Q: What does PET-OMat-S (machine-learned potential) give for Mg$_4$Pd$_3$Zn in R-3m, No. 166?
A: The heat of formation is -0.6 eV atom⁻¹.